beta-Y2Si2O7, -2% biaxial strain in the (001) plane
functional: DFT-r2SCAN
d_max from Y to its first coordination shell: 2.285 Å
lattice strain perpendicular to the (001) planes: 2.284 %

orthorhombic LaYO3 (Pnma), -2.4% biaxial strain in the (001) plane
functional: DFT-r2SCAN
d_max from Y to its first coordination shell: 2.247 Å
lattice strain perpendicular to the (001) planes: 2.084 %

YAgSe2 (C2/m), -0.5% biaxial strain in the (010) plane
functional: DFT-r2SCAN
d_max from Y to its first coordination shell: 2.882 Å
lattice strain perpendicular to the (010) planes: 0.345 %

YScInN3 (Imm2), -0.5% biaxial strain in the (001) plane
functional: DFT-r2SCAN
d_max from Y to its first coordination shell: 2.392 Å
lattice strain perpendicular to the (001) planes: 0.289 %

Y2Sc2Se3S (Pm), -3% biaxial strain in the (001) plane
functional: DFT-r2SCAN
d_max from Y to its first coordination shell: 2.940 Å
lattice strain perpendicular to the (001) planes: 2.572 %

YAgSn2S4 (P2/m), +2% uniaxial strain along [001]
functional: DFT-r2SCAN
d_max from Y to its first coordination shell: 2.773 Å
strain averaged over the two transverse directions: -0.715 %

YScO4 (Cm), +1% biaxial strain in the (010) plane
functional: DFT-r2SCAN
d_max from Y to its first coordination shell: 2.380 Å
lattice strain perpendicular to the (010) planes: -1.101 %

La2Y2O4TeSe (Amm2), -2% biaxial strain in the (001) plane
functional: DFT-r2SCAN
d_max from Y to its first coordination shell: 2.228 Å
lattice strain perpendicular to the (001) planes: 1.256 %